{"formula": "hydrolytic cleavage of the titanium–oxygen bond of the TiO₂ model compound TiF₃-OTi(OH)₃ by H₃O⁺ in aqueous acid", "case": "3 further explicit waters, etchant at 1 mol/L, hydrolysis", "xc": "ωB97M-V/SMD//B3LYP-D4", "remark": "this method missed its lab check; probably too high, as the hydronium must stay beside the bond; includes the metal's uptake of water; the metal may hold too few waters; forms with a further bridge, which can be much lower, were left out", "electronic energy of the reactant complex relative to the separated reactants [kJ/mol]": -109.6, "electronic energy of the transition state relative to the separated reactants (Ti-O breaks) [kJ/mol]": -31.8, "electronic energy of the product complex relative to the separated reactants [kJ/mol]": -42.7}